crystal; space group; functional; result
EuO8Os2Tl; No. 15; DFT (r2SCAN); density of states at the Fermi energy 0.38 per eV per atom
Eu3FeO6; No. 36; r2SCAN+U; Fe atomic magnetic moment μ(Fe) -3.72 μB